Calculated properties

According to vdW-DF2, SiMe3Cl adsorbed on Ru(0001), with a quarter layer of O in hcp hollows (2×2) (coverage 0.99 per nm², intact) (remark: not checked against measurements; at best metastable, as a reacted form is lower in r2SCAN+rVV10) has an adsorption energy (negative if bound) of -0.65 eV.

At the r²SCAN level, a H–Ga defect pair (H$_{i}$–Ga$_{Si}$) in alpha-quartz O$_{2}$Si (M$_{tot}$ = 1 μ_B at q = -1, M$_{tot}$ = 0 μ_B at q = -2, metastable state at q = -1) (remark: one charge is never the lowest (negative U); the pair isn't bound at some charges; this method missed its lab check) shows a transition level above valence band (-1/-2) of 4.84 eV and a transition level below conduction band (-1/-2) of 1.76 eV.

At the r²SCAN level, an O atom (bonded to 4 In; 3.38 Å from the defect) at interstitial H (charge -1; as a hydroxyl; nearest metals Zn at 2.5 Å, Zn at 2.6 Å, In at 2.7 Å, In at 2.9 Å and Zn at 2.9 Å) in amorphous InGaZnO_x (In/Ga/Zn molar ratio 2/1/3) (remark: not checked against measurements; a learned potential made the glass; it may ionize in a larger cell; metals trap two of the electrons, and in HSE06 such forms are almost never as stable as charge +1; without the cell's charged background, about 0.2 eV higher per unit of positive charge; with the core hole its sign may differ) shows an initial-state O 1s binding-energy shift (relative to its element's mean in the defect-free film) of 0.20 eV and an initial-state O 1s binding-energy shift (relative to the same atom without the defect) of 0.03 eV.

According to scalar-relativistic PBE0, a free pair of neutral carbon and krypton atoms (energies in the center-of-mass system, collision at zero impact parameter, lowest state found) (remark: not checked against measurements) has a distance of closest approach (at 1000 eV) of 0.3861 Å and a distance of closest approach (at 3000 eV) of 0.2378 Å.

According to r2SCAN+rVV10, the reaction Al-O + HF → Al-F + H-O of one molecule with one Al-O bond in Al$_{2}$O$_{3}$ in the amorphous state (transition structure for attack on a 1.85 Å bond picked for a low-energy TS, target Al 5-fold coordinated by O, leaving O 3-fold by Al at 92° and 145° to the bond) (remark: a learned potential made the glass; the attacked bond doesn't fully break) has an imaginary wavenumber with the rest of the glass held still of 30 cm-1, a distance from the attacked Al to the leaving O of 2.06 Å, a distance from the attacked Al to the molecule's F of 2.44 Å, a distance from the molecule's F to the transferred H of 1.21 Å and a distance from the leaving O to the transferred H of 1.14 Å.

At the PBEsol on HSE06 geometries level, a vacant Zr site in O$_{4}$SiZr in I4$_{1}$/amd (charge -3, spin 1/2, about Cs symmetry, nucleus: O with 1 Si at 1.69 Å and 1 Zr at 2.37 Å, with the most spin) (remark: this charge is never the stable one; the state is in doubt) shows an isotropic ¹⁷O hyperfine coupling a of -16.0 MHz, an axial ¹⁷O hyperfine coupling b (A∥ = a + 2b) of -88.1 MHz, a quadrupole coupling eQVzz/h of ¹⁷O of -9.00 MHz and a net spin on the atom (in its Voronoi cell) of 0.607 electrons.

At the HSE06 (partly with r2SCAN force constants) + T-matrix and Boltzmann transport level, the Ga vacancy in AsGa (defect charge -3, conc. 1E20 cm-3, temp. 300 K, relaxation-time approx., w/o free-carrier scattering) (remark: the same calculation in r2SCAN missed its lab check on dopants that give free carriers; the defect's scattering is probably a little low; the change in the bonds probably reaches beyond the atoms calculated; from a small supercell, whose images affect the defect strongly; a lower structure may have been missed; this charge state may not be the stable one) shows a phonon frequency (below which 50% of the heat is carried) of 1.2 THz and a phonon mean free path (below which 50% of the heat is carried) of 270 nm.

According to LAK on r2SCAN geometries, an O atom (neighbours Zn at 1.96 Å (which has 4 O), In at 2.18 Å (4 O), In at 2.19 Å (3 O), In at 2.22 Å (5 O); 3.36 Å from the defect) at an O vacancy holding one H (charge 0; as H on metal; the missing O was bonded to 2 In and 1 Zn; nearest metals In at 1.9 Å, In at 2.2 Å, Zn at 2.4 Å, Ga at 3.4 Å and Ga at 3.6 Å) in InGaZnO$_{4}$ in the amorphous state (remark: a learned potential made the glass; it may ionize in a larger cell; this form is never the stable one in HSE06) has a net s spin on the atom (in its PAW sphere) of 0.010 electrons and a net p spin on the atom (in its PAW sphere) of 0.064 electrons.

According to HSE06 at r2SCAN's lattice, F at the O position in monoclinic HfO$_{2}$ (charge +1, at a 3-fold site of O, C1 symmetry, atom: the defect's F, with 3 Hf and 2 O as neighbours) has a single-atom (Einstein) wavenumber (stiffest axis, with all other atoms held) of 460 cm-1.

At the r2SCAN-D4//ωB97X-D3(BJ) level, the gas-phase ion-pair formation e⁻ + MgCl(OEt) → MgCl⁻ + OEt⁺ (rearranged) + e⁻ (remark: not checked against measurements) shows a thermochemical threshold energy at 0 K of 8.80 eV.

At the HSE06 level, Mg at a substitutional site in Si (charge 0, spin 1, about C3v symmetry, nucleus: Si with 3 Si at 2.32 to 2.33 Å and 1 Mg at 2.61 Å, with the most spin, mean of 3 alike) (remark: the isotropic part lacks core polarization) shows an isotropic ²⁹Si hyperfine coupling a of -36.6 MHz and an axial ²⁹Si hyperfine coupling b (A∥ = a + 2b) of -19.3 MHz.

At the ωB97M-V//PBE0-D3(BJ) level, the gas-phase reaction SnMe3(OEt) → SnMe3 + OEt (remark: not checked against measurements) shows a bond dissociation enthalpy at 298 K of 338.3 kJ/mol, a Gibbs energy of reaction at 298 K and 1 bar of 286 kJ/mol, a Gibbs energy of reaction at 500 K and 1 bar of 247 kJ/mol and a Gibbs energy of reaction at 700 K and 1 bar of 208 kJ/mol.

According to LDA, tetragonal (P42/nmc) HfO2 with Y on 6.25% of the cation sites and compensating vacancies on 1.56% of the O sites (clamped to the polar phase's (001) plane at +2% biaxial strain, in its own lowest orientation, one quasi-random Hf30Y2O63 cell) (remark: not checked against measurements; the tetragonal cell is distorted, and is tetragonal only on average) has a mean optical permittivity of 4.96.

At the r2SCAN ΔSCF level, a C–Al defect pair (C$_{O}$–Al$_{In}$) in cubic In$_{2}$O$_{3}$ (charge +2, on the In site with 6 O at 2.13 to 2.23 Å, atom: Al with 3 O at 1.77 to 1.78 Å, 1 C at 1.91 Å and 2 In at 2.85 to 2.87 Å, part of the defect) (remark: such values missed their lab check, which had only other elements) shows a core-level Al 2p binding-energy shift (relative to Al on In's site at charge 0) of -0.03 eV, an initial-state part of the Al 2p shift (relative to Al on In's site at charge 0) of 0.18 eV and a final-state (screening) part of the Al 2p shift (relative to Al on In's site at charge 0) of -0.21 eV.

According to RPBE, Zr-Si divacancy in ZrSi2 in Cmcm (remark: not checked against measurements) has a binding energy (positive if they attract) (Si vacancy and Zr vacancy) of -0.22 eV.

According to HSE06 on r2SCAN+rVV10 geometries, Gd-doped polar orthorhombic Hf$_{0.5}$Zr$_{0.5}$O$_{2}$ (Pca2₁) with Gd on 6.25% of cation sites and charge-compensating vacancies on 1.56% of O sites (zero pressure, single Hf$_{15}$Zr$_{15}$Gd$_{2}$O$_{63}$ SQS realization, lowest switching path found with all atoms free to move independently, 32 f.u.) (remark: not checked against measurements) has a switching barrier of 39.5 meV per formula unit.

At the LDA level, Mg-doped tetragonal (P42/nmc) HfO$_{2}$ with Mg on 6.25% of cation sites and compensating vacancies on 3.12% of O sites (polar-phase (001) in-plane lattice, ε$_{∥}$ = 0%, this phase in its lowest-energy epitaxial orientation, single quasirandom Hf$_{30}$Mg$_{2}$O$_{62}$ supercell) (remark: not checked against measurements; the tetragonal cell is distorted, and is tetragonal only on average) shows a shortest edge of the pseudocubic cell of 4.982 Å, a middle edge of the pseudocubic cell of 5.002 Å and a longest edge of the pseudocubic cell of 5.156 Å.

At the B2GP-PLYP-D3(BJ)//ωB97X-D3(BJ) level, gaseous PdO2⁺ (doublet, cation of: palladium dioxide) shows an electronic energy of the sextet relative to the doublet of 0.28 eV.

At the HSE06 on r2SCAN+rVV10 geometries level, wurtzite AlN doped with 25% B on the cation sites, with the dopants aligned in continuous columns along the c axis (stress-free Al$_{36}$B$_{12}$N$_{48}$ supercell, coherent polarization reversal via the layered hexagonal structure) shows a calculated band gap (at the transition state) of 2.88 eV.

According to a mean-field microkinetic model on rev-vdW-DF2 (worse than guessing on published processes), AB-type thermal ALD of PtSi (A = PtCl2(CO)2, B = SiH3N(CH3)2) on Si-terminated PtSi(011) (cell axes b < a < c) (doses: 10 Pa for 2 s then 100 Pa for 10 s, with 5 s purges) (remark: this model missed its lab check; growth from the precursor alone may be false; the model has no sink for the precursor's carbon, so any that stays limits growth; no sign that the precursor is stable; some by-products' volatility is assumed; saturation is unsure, as dense layers rebuild the surface; a dose's limit may be the assumed depth at some temperatures) has a highest temperature of the ALD window (scanned from 50 to 400 °C) of 400 °C.

At the RPBE ΔSCF on r2SCAN+rVV10 geometries level, a surface Ir atom (bonded to 9 Ir, and to F of the adsorbate; level with the adsorbate-free surface's top heavy atom; one of 2 alike) beside reacted F2 (split into 2 × F (on Ir)) on clean (111) surface of iridium (0.98 nm⁻² coverage) (remark: its lab check passed, but had no case like this; other products may be lower) shows a core-level Ir 4f7/2 binding energy (from the Fermi level, calibrated to one measured line) of 60.94 eV and a core-level Ir 4f7/2 binding-energy shift (relative to the substrate's own line) of 0.13 eV.

At the harmonic transition-state theory on r2SCAN+rVV10//rev-vdW-DF2 level, hydrogen abstraction from CH$_{3}$CH$_{2}$OH* by acac*, yielding CH$_{3}$CH$_{2}$O* and Hacac*, on Ni(111) (Hacac: acetylacetone (enol), acac: acetylacetonate) (remark: the same calculation in rev-vdW-DF2 missed its lab check on barriers; a lower minimum lies just before the saddle) shows a log10 of the forward rate constant in s⁻¹ (200 °C, per site at unit coverages) of 12.9, a log10 of the forward rate constant in s⁻¹ (300 °C, per site at unit coverages) of 12.8 and a log10 of the forward rate constant in s⁻¹ (400 °C, per site at unit coverages) of 12.7.

According to r2SCAN ΔSCF on r2SCAN+rVV10 geometries, a Cl atom (in Cl3Hf; bonded to Hf; one of 3 alike) of the adsorbed product of the step S-H* + HfCl4 → S-HfCl3* + HCl on zinc-blende ZnS(110), with one H2S for each top Zn, a third of them split into SH and H (coverage 0.82 per nm²) (remark: not checked against measurements; the surface is metastable, as it has a lower form; the product may have lower forms) has a core-level Cl 2p3/2 binding-energy shift (relative to Cl bonded to Hf in gaseous HfCl4) of -2.74 eV, an initial-state part of the Cl 2p3/2 shift (relative to Cl bonded to Hf in gaseous HfCl4) of -1.28 eV and a final-state (screening) part of the Cl 2p3/2 shift (relative to Cl bonded to Hf in gaseous HfCl4) of -1.46 eV.

At the r²SCAN level, Sn on C's site in 4H-SiC in P63mc (on the 2b site with 4 Si neighbours at a mean 1.88 Å) (remark: may be far off, from a poor partition) shows a Bader charge of the Sn atom (defect charge +1) of -1.07 e and a Bader charge of the Sn atom (defect charge 0) of -1.42 e.

At the r2SCAN+rVV10 level, the reaction N-H* + MoO2Br2 → N-MoO2Br* + HBr at a full inhibitor layer of acetylacetone (enol) (bound by Hacac + NH2* → C5H7O2* + NH3; 3.4 per nm²) on non-crystalline Si$_{3}$N$_{4}$ with 4.3 surface NH$_{2}$ and 4.3 surface NH per square nanometer (surface cell area 1.16 nm²) (remark: not checked against measurements; its edge-sharing tetrahedra may be unusually reactive; one patch of a glass that a learned potential made; other bonds change too; the slab has a lower form) shows a reaction energy (from the separated reactants to the adsorbed products) of 0.07 eV.

At the DD-PBE0 on HSE06 geometries level, a vacancy of Ge in rutile GeO2 in P42/mnm (charge -2, spin 1, about Ci symmetry, nucleus: O with 2 Ge at 1.77 to 1.78 Å, 2.77 Å from the atom with the most spin, mean of 2 alike) shows an isotropic ¹⁷O hyperfine coupling a of -3.59 MHz, an axial ¹⁷O hyperfine coupling b (A∥ = a + 2b) of -1.64 MHz and a net spin on the atom (in its Voronoi cell) of 0.018 electrons.

According to r2SCAN+rVV10//rev-vdW-DF2, the elementary step CH$_{3}$CHNCH$_{3}$* → CH$_{3}$CNCH$_{3}$* + H* on the Ru/Si-terminated (110) surface of RuSi in the CsCl structure type (remark: the same calculation in rev-vdW-DF2 missed its lab check) has an activation barrier from the adsorbed reactant of 0.49 eV and an energy of the transition state relative to the gas-phase reactant of -0.73 eV.

According to PBEsol, a single Ag adatom on W(110) (unreacted with the surface) (remark: the same calculation in r2SCAN+rVV10 missed its lab check) has a binding energy against the free atom (positive if bound) of 3.11 eV.

At the HSE06 on r2SCAN geometries level, an O atom (bonded to 4 In; 2.96 Å from the defect) at interstitial H (charge -1; as H on metal; nearest metals In at 2.1 Å, In at 2.2 Å, In at 2.2 Å, In at 2.9 Å and Zn at 2.9 Å) in amorphous InGaZnO_x (In/Ga/Zn molar ratio 5/1/6) (remark: such values missed their lab check; a learned potential made the glass; usually not the lowest form at this charge) shows a quadrupole coupling C_Q of ¹⁷O of 4.08 MHz.

According to HSE06 on r2SCAN+rVV10 geometries, Mg-doped m-ZrO$_{2}$ (P21/c), 3.12 cat% Mg, with 1.56% compensating O vacancies (polar-phase (111) in-plane lattice, ε$_{∥}$ = 0%, this phase in its lowest-energy epitaxial orientation, single quasirandom Zr$_{31}$MgO$_{63}$ supercell) (remark: not checked against measurements; the monoclinic phase is strongly distorted) has an energy relative to the polar Pca21 film of 16.8 meV per formula unit.

At the r2SCAN+rVV10 level, the reaction O(g) → O(surface) on O-covered TiN(100) at a coverage of 22.4 O atoms/nm², starting from the clean surface (0.71 nm² supercell) (remark: not checked against measurements; a rebuilt layer, which a real surface needn't reach; the slab may be too thin) shows a mean reaction energy (from zero up to this coverage) of -5.85 eV.

At the PBE0-D3(BJ) level, gaseous Ti(NMe2)4(NH3) shows a shortest Ti-N distance (centre to ligand) of 1.885 Å, a longest Ti-N distance (centre to ligand) of 3.786 Å, an intrinsic atomic orbital charge on the central Ti of 1.32 e and a Bader charge on the central Ti of 2.12 e.